Calculated properties

Zr_W substitutional defect in amorphous W$_{50}$Si$_{20}$N$_{30}$, averaged over sites; RPBE on r2SCAN geometries (remark: not checked against measurements; a learned potential made the glass; some hops end in hardly any well; some hops differ from the host atom's; sites were chosen for an easy hop of the host's atom); Q − Q$_{self}$ for the vacancy hop, with W as the self-diffusing atom (barrier difference less binding): -1.29 eV